formula & case & theory & remark & rigid-band electron optical effective mass of the undoped host at equal carrier density [mₑ] & unscreened plasma frequency ħω_p (rigid-band model of the undoped host, same electron density) [eV] \\
\hline
P63mc 4H-SiC with 2.08% Sb occupancy of the Si sublattice (1.0×10²¹ cm⁻³) & periodically repeated neutral dopants, h site coordinated by 4 C, r2SCAN lattice constants of the pristine host, site symmetry 3m, no SOC & TASK on r²SCAN geometries & the same calculation in HSE06 missed its lab check; another form is close in energy, and other methods may prefer it & 0.416 & 1.83 \\